Simulation summary

Q: What does DFT-PBE give for ordered MnS$_{0.5}$Te$_{0.5}$ (R$\bar{3}$m, No. 166) (remark: doubtful: it includes the strain energy of another functional's geometry)?
A: The E$_{form}$ is -0.22 eV atom⁻¹.

Q: What does SCAN give for NiPtTi$_{2}$Si$_{4}$ (Pm, No. 6) (remark: doubtful: it includes the strain energy of another functional's geometry)?
A: The E$_{form}$ is -0.56 eV atom⁻¹.

Task: estimate the DFT-PBE result for Ba2Mg17Co4 (I-42m).
Answer: E$_{form}$ 0.08 eV atom⁻¹

Q: What does DFT-r2SCAN give for ordered Sn$_{0.5}$Ge$_{0.5}$ (Imm2, No. 44)?
A: The E$_{form}$ is 0.06 eV atom⁻¹.

Task: estimate the PW91 result for VSiC$_{2}$ (P3m1, No. 156) (remark: doubtful: it includes the strain energy of another functional's geometry).
Answer: E$_{form}$ 0.00 eV atom⁻¹

Task: estimate the PBE+D3(BJ) result for BiSb3STe2Se3 (Cm).
Answer: E$_{form}$ -0.19 eV atom⁻¹

Task: estimate the DFT-PBE result for Pt$_{3}$IrSi$_{4}$ (Pm, No. 6).
Answer: E$_{form}$ -0.70 eV atom⁻¹

Task: estimate the DFT-r2SCAN result for Ti$_{2}$SrSi$_{2}$ (P$\bar{3}$m1, No. 164) (remark: doubtful: it includes the strain energy of another functional's geometry).
Answer: E$_{form}$ -0.31 eV atom⁻¹

Task: estimate the DFT-r2SCAN result for NiFe (Pm$\bar{3}$m, No. 221) (remark: doubtful: it includes the strain energy of another functional's geometry).
Answer: E$_{form}$ 0.05 eV atom⁻¹

Q: What does SevenNet-0 (machine-learned potential) give for Ni4CuSn5 (P4/m)?
A: The E$_{form}$ is 0.03 eV atom⁻¹.

Task: estimate the DFT (LDA) result for Al$_{3}$Ga$_{3}$Au$_{2}$Ir$_{2}$ (Pm, No. 6).
Answer: E$_{form}$ -0.52 eV atom⁻¹

Q: What does DFT-r2SCAN give for NbCuO$_{3}$ (R$\bar{3}$c, No. 167) (remark: doubtful: it includes the strain energy of another functional's geometry)?
A: The E$_{form}$ is -2.02 eV atom⁻¹.

Task: estimate the DFT-PBE result for CdAs$_{2}$O$_{6}$ (P$\bar{3}$1m, No. 162).
Answer: E$_{form}$ -1.24 eV atom⁻¹

Task: estimate the DFT (LDA) result for SnCdO$_{2}$ (P4mm, No. 99).
Answer: E$_{form}$ -1.22 eV atom⁻¹

Q: What does DFT-PBE give for Sr$_{2}$BN$_{2}$Br (R$\bar{3}$m, No. 166)?
A: The E$_{form}$ is -1.62 eV atom⁻¹.

Task: estimate the DFT-PBE result for Ti2VWSi8 (C222).
Answer: E$_{form}$ -0.46 eV atom⁻¹

Q: What does PET-OMat-S (machine-learned potential) give for FeLaTe$_{3}$ (Pm$\bar{3}$m, No. 221)?
A: The E$_{form}$ is -0.46 eV atom⁻¹.

Task: estimate the DFT-PBEsol result for Hf2GeSiO8 (Pmmm).
Answer: E$_{form}$ -2.79 eV atom⁻¹

Q: What does DFT-PBE give for Sn$_{8}$ZnNi (C222, No. 21)?
A: The E$_{form}$ is -0.01 eV atom⁻¹.

Task: estimate the DFT-PBEsol result for GaIn$_{2}$P$_{2}$As (Imm2, No. 44).
Answer: E$_{form}$ -0.24 eV atom⁻¹

Task: estimate the DFT-r2SCAN result for AuGa$_{2}$InSb$_{4}$ (Pmm2, No. 25).
Answer: E$_{form}$ -0.10 eV atom⁻¹

Task: estimate the DFT-PBEsol result for In₂AlGaSe₆ (P6̄m2).
Answer: E$_{form}$ -0.46 eV atom⁻¹

Task: estimate the PET-OMat-S (machine-learned potential) result for V$_{5}$TaN$_{6}$ (P$\bar{6}$m2, No. 187).
Answer: E$_{form}$ -1.19 eV atom⁻¹

Q: What does PET-OMat-S (machine-learned potential) give for Pd$_{2}$PtIrSi$_{4}$ (Pm, No. 6)?
A: The E$_{form}$ is -0.63 eV atom⁻¹.

Q: What does DFT-PBEsol give for ordered In$_{0.75}$Ga$_{0.25}$Sb (P$\bar{4}$3m, No. 215) (remark: doubtful: it includes the strain energy of another functional's geometry)?
A: The E$_{form}$ is -0.06 eV atom⁻¹.

Q: What does MACE-MPA-0 (machine-learned potential) give for ScInO$_{3}$ (R3m, No. 160)?
A: The E$_{form}$ is -2.24 eV atom⁻¹.

Q: What does BLYP give for Mo$_{3}$HfO$_{8}$ (Immm, No. 71) (remark: doubtful: it includes the strain energy of another functional's geometry)?
A: The E$_{form}$ is -2.37 eV atom⁻¹.

Q: What does DFT-PBEsol give for In4P3As (Cm)?
A: The E$_{form}$ is -0.20 eV atom⁻¹.

Task: estimate the PET-OMat-S (machine-learned potential) result for Pd$_{3}$Co$_{3}$Fe$_{2}$ (P$\bar{4}$m2, No. 115).
Answer: E$_{form}$ 0.00 eV atom⁻¹

Task: estimate the DFT (LDA) result for Ag$_{4}$Zr$_{3}$Ge$_{2}$ (P$\bar{6}$2m, No. 189).
Answer: E$_{form}$ -0.41 eV atom⁻¹

Q: What does DFT-PBEsol give for Bi$_{2}$LiCsO$_{6}$ (R3, No. 146)?
A: The E$_{form}$ is -1.02 eV atom⁻¹.

Q: What does DFT-PBE give for Cr$_{2}$WB$_{3}$ (Amm2, No. 38)?
A: The E$_{form}$ is -0.46 eV atom⁻¹.